Within r²SCAN, Eu₅Si₃H (I422, no. 97) is found to have a number of 5d electrons per europium atom in filled states of 1.5, a centre of gravity of the occupied Eu 5d states with respect to the Fermi energy of -2.23 eV, a number of 4f electrons per europium atom in filled states of 6.8, a centre of gravity of the occupied Eu 4f states with respect to the Fermi energy of -0.35 eV, a number of 3p electrons per silicon atom in filled states of 3.0 and a centre of gravity of the occupied Si 3p states with respect to the Fermi energy of -1.62 eV. SrZnGe (P6₃/mmc, no. 194) was studied in r²SCAN, where its number of 3d electrons per zinc atom in filled states equals 10, its centre of gravity of the occupied Zn 3d states with respect to the Fermi energy equals -7.70 eV, its number of 4s electrons per germanium atom in filled states equals 1.7, its centre of gravity of the occupied Ge 4s states with respect to the Fermi energy equals -8.54 eV, its number of 4p electrons per germanium atom in filled states equals 4.3 and its centre of gravity of the occupied Ge 4p states with respect to the Fermi energy equals -2.17 eV. Within r²SCAN, Rh3AgIn4 (R-3m) is found to have a number of 5p electrons per indium atom in filled states of 2.1 and a centre of gravity of the occupied In 5p states with respect to the Fermi energy of -4.01 eV. Pd3In2Sb2 (P21/c) was studied in r²SCAN, where its number of 5s electrons per antimony atom in filled states equals 1.7, its centre of gravity of the occupied Sb 5s states with respect to the Fermi energy equals -9.37 eV, its number of 5p electrons per antimony atom in filled states equals 3.2 and its centre of gravity of the occupied Sb 5p states with respect to the Fermi energy equals -3.06 eV. Within r²SCAN, troilite iron monosulfide is found to have a number of 3d electrons per iron atom in filled states of 6.5, a barycentre of the filled part of the Fe 3d band referenced to the valence band edge E_v of -3.06 eV, a number of 3p electrons per sulfur atom in filled states of 4.9 and a barycentre of the filled part of the S 3p band referenced to the valence band edge E_v of -4.12 eV. Within r²SCAN, Ti₄GaC₂Sb (P6̄m2, no. 187) is found to have a number of 3d electrons per titanium atom in filled states of 2.8, a centre of gravity of the occupied Ti 3d states with respect to the Fermi energy of -2.54 eV, a number of 4s electrons per gallium atom in filled states of 1.3, a centre of gravity of the occupied Ga 4s states with respect to the Fermi energy of -5.87 eV, a number of 4p electrons per gallium atom in filled states of 2.3 and a centre of gravity of the occupied Ga 4p states with respect to the Fermi energy of -2.39 eV. Within r2SCAN+U, NbW3(PO4)6 (P1) is found to have a number of 4d electrons per niobium atom in filled states of 2.5, a barycentre of the filled part of the Nb 4d band referenced to the valence band edge E_v of -7.07 eV, a number of 5d electrons per tungsten atom in filled states of 3.5, a barycentre of the filled part of the W 5d band referenced to the valence band edge E_v of -5.04 eV, a number of 3p electrons per phosphorus atom in filled states of 1.0 and a barycentre of the filled part of the P 3p band referenced to the valence band edge E_v of -7.75 eV. Sc₆PTe₃S₂ (C2/m, no. 12) was studied in r²SCAN, where its number of 5p electrons per tellurium atom in filled states equals 4.7, its centre of gravity of the occupied Te 5p states with respect to the Fermi energy equals -3.90 eV, its number of 3p electrons per sulfur atom in filled states equals 4.8 and its centre of gravity of the occupied S 3p states with respect to the Fermi energy equals -5.57 eV. Ba4CuSb3O12 (Im-3m) was studied in r²SCAN, where its number of 5p electrons per antimony atom in filled states equals 1.1, its centre of gravity of the occupied Sb 5p states with respect to the Fermi energy equals -6.48 eV, its number of 2p electrons per oxygen atom in filled states equals 5.1 and its centre of gravity of the occupied O 2p states with respect to the Fermi energy equals -3.92 eV. Ca₂Rh₃IrGe₄ (P4̄m2, no. 115) was studied in r²SCAN, where its number of 4p electrons per germanium atom in filled states equals 3.0 and its centre of gravity of the occupied Ge 4p states with respect to the Fermi energy equals -3.84 eV. ordered Hf₂Sn₀.₅Si₀.₅C (P6̄m2, no. 187) was studied in r²SCAN, where its number of 5d electrons per hafnium atom in filled states equals 3.0, its number of 5s electrons per tin atom in filled states equals 1.4, its centre of gravity of the occupied Sn 5s states with respect to the Fermi energy equals -7.86 eV, its number of 5p electrons per tin atom in filled states equals 2.7, its centre of gravity of the occupied Sn 5p states with respect to the Fermi energy equals -3.42 eV and its number of 3p electrons per silicon atom in filled states equals 2.8. Ti₄ZnGa₅ (P4/m, no. 83) was studied in r²SCAN, where its number of 3d electrons per titanium atom in filled states equals 3.0, its centre of gravity of the occupied Ti 3d states with respect to the Fermi energy equals -1.49 eV, its number of 3d electrons per zinc atom in filled states equals 9.9, its centre of gravity of the occupied Zn 3d states with respect to the Fermi energy equals -7.38 eV, its number of 4s electrons per gallium atom in filled states equals 1.1 and its centre of gravity of the occupied Ga 4s states with respect to the Fermi energy equals -6.64 eV. Within r2SCAN+rVV10, AuSb₂Xe₂F₁₂ (P1̄, no. 2) is found to have a number of 5d electrons per gold atom in filled states of 9.3, a barycentre of the filled part of the Au 5d band referenced to the valence band edge E_v of -2.42 eV, a number of 5s electrons per antimony atom in filled states of 0.6, a barycentre of the filled part of the Sb 5s band referenced to the valence band edge E_v of -8.45 eV, a number of 5p electrons per antimony atom in filled states of 0.8 and a barycentre of the filled part of the Sb 5p band referenced to the valence band edge E_v of -5.11 eV. Within r2SCAN+rVV10, Sr₃SnBr₈ (C222, no. 21) is found to have a number of 5s electrons per tin atom in filled states of 2.0, a barycentre of the filled part of the Sn 5s band referenced to the valence band edge E_v of -4.81 eV, a number of 5p electrons per tin atom in filled states of 1.5, a number of 4p electrons per bromine atom in filled states of 5.7 and a barycentre of the filled part of the Br 4p band referenced to the valence band edge E_v of -2.09 eV. Within r2SCAN+rVV10, C₁₁H₁₁BrN₂O₂S (P1̄, no. 2) is found to have a number of 2p electrons per carbon atom in filled states of 2.6, a barycentre of the filled part of the C 2p band referenced to the valence band edge E_v of -5.88 eV, a number of 1s electrons per hydrogen atom in filled states of 0.6, a barycentre of the filled part of the H 1s band referenced to the valence band edge E_v of -6.52 eV, a number of 2p electrons per oxygen atom in filled states of 4.1 and a barycentre of the filled part of the O 2p band referenced to the valence band edge E_v of -5.50 eV. Ba2AuGaN (P21/m) was studied in r2SCAN+rVV10, where its number of 4p electrons per gallium atom in filled states equals 1.9, its centre of gravity of the occupied Ga 4p states with respect to the Fermi energy equals -2.72 eV, its number of 2p electrons per nitrogen atom in filled states equals 4.5 and its centre of gravity of the occupied N 2p states with respect to the Fermi energy equals -2.52 eV.